Simulation summary

The (110) surface plane of monoclinic Fe₂Pd₈Sb in C2/m, no. 12 (7.6 Å thick layer) was studied in r2SCAN, where its E_surf equals 1.7 J/m2.